Simulation summary

[HSE06] h-boron nitride (space group #194), antisite B on the N sublattice neighboring a missing N atom (remark: B_N–v_N(-1) has rearranged away from the named sites; B_N–v_N(-2) has rearranged away from the named sites): E(-2/-1) - E_VBM = 5.13 eV, E_CBM - E(-2/-1) = 0.42 eV
[r2SCAN with HSE06 band edges] CdN8Na4U3 (space group #166), Na-site Mg, Wyckoff position 3a at (0, 0, 0), chemical potentials set by the host's decomposition phases (remark: further charges may be stable): formation energy in the +1 charge state with the Fermi level at the valence band maximum = -0.84 eV, formation energy in the 0 charge state with the Fermi level at the valence band maximum = 1.07 eV